DFT results

When Si substituting for P in KH2PO4 (Fdd2) (1 in 4) is calculated with r2SCAN+rVV10, the net spin magnetisation per cell is 1 μ_B and the maximum local spin moment is 0.406 μ_B. We ran HSE06 on a neutral Mo-on-Ni antisite defect (next to 12 Ni) in Mo-Ni compound MoNi$_7$ (Fm$\bar{3}$m) (32-atom cell) (remark: doubtful) and found that its net spin magnetisation per cell is 10.98 μ_B. When Pb at the La position in rhombohedral perovskite AlLaO$_3$ (1 in 8) is calculated with HLE17, the net spin magnetisation per cell is 0.999 μ_B and the maximum local spin moment is 0.184 μ_B. When Ag at the Mn position in stannite-type InMn$_2$CuSe$_4$ (I$\bar{4}$2m) (1 in 8) is calculated with rev-vdW-DF2, the net spin magnetisation per cell is 4 μ_B and the maximum local spin moment is 4.074 μ_B. When Nb substituting for Sr (10-fold site) in Sr3V2O8 (R-3m) (1 in 6) is calculated with r2SCAN+rVV10, the net spin magnetisation per cell is 3 μ_B and the maximum local spin moment is 1.273 μ_B. We ran r2SCAN on a neutral Rb self-interstitial in trigonal rubidium nickel indium chloride RbNiInCl6 (P312) (simulation box of 27 atoms) and found that its net spin magnetisation per cell is 5 μ_B and its maximum local spin moment is 1.434 μ_B. When a neutral Au-on-Te antisite in LiLa2AuO2Te2 (P-4m2) (32-atom cell) is calculated with PBEsol (remark: doubtful), the net spin magnetisation per cell is 0.432 μ_B and the maximum local spin moment is 0.037 μ_B. When Cr at the vanadium position in SrV$_2$O$_5$ (strontium vanadium oxide) (Pmmn) (1 in 8) is calculated with PBEsol (remark: doubtful: it relaxed to a cell whose proportions differ from the given one's by over 8%), the net spin magnetisation per cell is 1 μ_B and the maximum local spin moment is 1.639 μ_B. We ran vdW-DF-cx on a neutral vacancy on the O sublattice in NbOCl$_2$Br (C2) (30-atom cell) and found that its net spin magnetisation per cell is 2 μ_B and its maximum local spin moment is 0.646 μ_B. We ran PBEsol on a neutral vacancy on the N sublattice (site 3 of 4) in Hf$_3$Si$_3$N$_8$ (C2) (28-atom cell) (remark: doubtful: the moment doesn't fit the electron count, so bands are partly filled on this k-mesh) and found that its net spin magnetisation per cell is 0.777 μ_B and its maximum local spin moment is 0.215 μ_B. When a neutral Li interstitial in RbCrSe2 (R-3m) (28-atom cell) is calculated with MS0, the net spin magnetisation per cell is 22 μ_B and the maximum local spin moment is 3.278 μ_B. We ran SOGGA on a neutral vacancy on the F sublattice (site 5 of 6) in a sheet of CaSb$_2$F$_{12}$ (30-atom cell) and found that its net spin magnetisation per cell is 1 μ_B and its maximum local spin moment is 0.289 μ_B.